Simulation summary

KNaTiBr6 in P312
functional: r2SCAN+rVV10
shortest Ti–Br distance: 2.52 Å
shortest Na–Br distance: 2.89 Å
shortest K–Br distance: 3.22 Å